At the r²SCAN+rVV10 level, titanium manganese gold phosphide (TiMnAuP) (Pm) shows a maximum on-site magnetic moment of 4.19 μ_B, a saturation magnetization of 0.00 T, an absolute spin polarisation at the Fermi level of 1 % and an E(lowest non-FM order) − E(FM) of -119 meV per magnetic atom.
According to r²SCAN+U, RuV2O5 (Cc) has a maximum on-site magnetic moment of 1.18 μ_B, a saturation magnetization of 0.29 T and an E(lowest non-FM order) − E(FM) of 28 meV per magnetic atom.
At the r²SCAN+rVV10 level, VSbP (I4/mmm) shows a maximum on-site magnetic moment of 0.79 μ_B, a saturation magnetization of 0.00 T, an absolute spin polarisation at the Fermi level of 0.00 % and an E(lowest non-FM order) − E(FM) of -15 meV per magnetic atom.
At the r²SCAN+U level, SrMnGeO5 (C2/c) shows a maximum on-site magnetic moment of 2.50 μ_B, a saturation magnetization of 0.00 T and an E(lowest non-FM order) − E(FM) of -23 meV per magnetic atom.